At the r2SCAN level, Sc12Co6Al [Im-3] shows an energy of formation of -0.19 eV/atom.
At the r2SCAN level, Sm2Mn2O7 [Fd-3m] (remark: 4f moments left out) shows a net moment of 0.55 μB/atom.
At the r2SCAN+rVV10 level, ordered Ge0.125Si0.875 [P-43m] shows an energy of formation of 0.00 eV/atom.
At the r2SCAN level, Co2Al9 [P2_1/c] shows a shear modulus of 83 GPa and a Young's modulus of 201 GPa.
At the r2SCAN level, BaLaPd2Sb2 [P-3m1] shows a bulk modulus of 68 GPa.
At the a fit to the RPA's screening (on r2SCAN's bands) level, epsilon-Ag2V4O11 [C2/m] shows an inverse range of the screening of 1.38 Å⁻¹.
At the DD-RSH-CAM with spin-orbit coupling level, Ca2Cd2P3 [C2/m] shows a calculated band gap of 1.22 eV.
According to r2SCAN, HfAsTe [Immm] has a volume of 22.5 Å³/atom.
According to r2SCAN, Y16RhHf15O56 [R-3m] has an energy of formation of -3.73 eV/atom.
According to r2SCAN, TaRuP [Pnma] has an energy of formation of -0.84 eV/atom.
At the r2SCAN level, ScCd2 [Cmcm] shows a volume of 21.6 Å³/atom.
At the a fit to the RPA's screening (on r2SCAN's bands) level, Y3ScO6 [R-3] shows an inverse range of the screening of 1.40 Å⁻¹.
At the PBEsol level, NiAs-type PtBi [P6_3/mmc] shows a density of 14.84 g/cm³, an energy above competing phases of -60 meV/atom and a states at Fermi level of 0.46 per eV per atom.
At the r2SCAN+rVV10 level, LiHfON [I4_1md] shows a density of 8.23 g/cm³, an energy above competing phases of 28 meV/atom and a cohesive energy of 6.40 eV/atom.
At the r2SCAN level, Ca3MoO6 [R-3] shows an electronic permittivity by r2SCAN of 4.00.
At the an optimally tuned hybrid with spin-orbit coupling level, ZnMo2Re2S8 [Imm2] shows a calculated band gap of 1.59 eV.
According to the study of a defect (r2SCAN, against HSE06's band edges), a substitutional Co impurity at the Te site (Co_Te) in TeSeO4 [Ima2] has a defect's formation energy in mid-gap, under the growth that favours it of 0.57 eV and a defect's formation energy in mid-gap on its cheapest site, under the growth that favours it of 0.56 eV.
According to r2SCAN0, ScMoO4 [Pbcn] has a volume of 11.3 Å³/atom.
According to the study of a defect in HSE06 (with r2SCAN's lattice and size correction), a native O interstitial (O_i) in scheelite ScVO4 has a defect's donor level by HSE06, below the conduction-band bottom of 2.85 eV, a defect's acceptor level by HSE06, above the valence-band top of 2.80 eV and a defect's deepest level by HSE06, from the nearer band edge of 1.30 eV.
At the r2SCAN+rVV10 level, Ag6Au7 [C2/m] (no spin) shows a volume of 18.1 Å³/atom.
At the r2SCAN level, ScTi2Co3 [P4/mmm] shows a net moment of 0.34 μB/atom.
According to r2SCAN, NaPrO2 [I4_1/amd] has a density of 5.13 g/cm³ and an energy above competing phases of -89 meV/atom.
According to optB86b-vdW, KDyTe2 [R-3m] has a density of 5.45 g/cm³ and an energy above competing phases of -147 meV/atom.
According to HSE06, LaInO3 [Ibca] has a calculated least direct gap of 3.18 eV.
At the r2SCAN level, the (101) surface of Cu9In11Se20 [I-4] shows a surface energy of 0.31 J/m2.
At the HSE06 level, ordered Cd0.5Zn0.5SiAs2 [I-4] shows a calculated least direct gap of 1.69 eV and a calculated band gap with spin-orbit coupling of 1.62 eV.
In the lab, HgSe (F-43m) shows a band gap of 0.0 eV (zero-gap material). At the r2SCAN level, cinnabar-type HgSe [P3221] shows a calculated least direct gap of 1.37 eV.
According to HSE06, ScIn(PO4)2 [C2/m] has a calculated least direct gap of 5.68 eV, a calculated band gap with spin-orbit coupling of 5.60 eV, a density of 4.00 g/cm³ and an energy above competing phases of 20 meV/atom.
According to r2SCAN, Hf3CdC2 [P6_3/mmc] has a net moment of 0.00 μB/atom.
According to r2SCAN, TaNi(010) [Cmcm] (no spin) has a surface energy of 2.36 J/m2.
At the r2SCAN level, a neutral vacant Mg site (Va_Mg) in orthorhombic LiMgN (Mg-rich) shows a defect formation energy of 4.03 eV.
At the the study of a defect in DD-RSH-CAM (with r2SCAN+rVV10's lattice and size correction) level, Te on Si's site in SiS2 [P21/c] shows a defect's donor level by DD-RSH-CAM, below the conduction-band bottom of 3.64 eV, a defect's acceptor level by DD-RSH-CAM, above the valence-band top of 3.51 eV and a defect's deepest level by DD-RSH-CAM, from the nearer band edge of 1.49 eV.